formula	method	result
Hg-doped Al8Ga28N36	HSE06 multiphonon capture (equal parabolas, linear coupling) plus radiative capture	log10 of the hole-capture rate coefficient -11.5 cm³/s
GaN:(Sr–O)	HSE06 multiphonon capture (equal parabolas, linear coupling) plus radiative capture	log10 of the hole-capture rate coefficient -6.27 cm³/s
Zn-doped Al12Ga24N36	VASP (HSE06 on PBE+U geometries)	log10 of the hole-capture rate coefficient -5.33 cm³/s; electron radiative capture coefficient 0.551 10⁻¹³ cm³/s
Ca-doped Al18Ga18N36	HSE06 multiphonon capture (equal parabolas, linear coupling) plus radiative capture	log10 of the hole-capture rate coefficient -6.68 cm³/s
Mg-doped Al24Ga12N36	HSE06 multiphonon capture (equal parabolas, linear coupling) plus radiative capture	log10 of the hole-capture rate coefficient -3.96 cm³/s